Compound	Space group	Functional	Average electron effective mass [m₀]
Fr2CsH3	I4/mmm	r2SCAN+D3(BJ)-ATM	0.42
K3CuO2	Ibam	r2SCAN+D3(BJ)	0.80
BaSn3O4	P-62c	PBEsol+D3(BJ)	0.45
SrZn2O3	Cmmm	HSE	0.35